crystal, space group, theory, Curie Weiss temperature [K]
orthorhombic SrV10O15, "Cmce, orthorhombic", r²SCAN, -284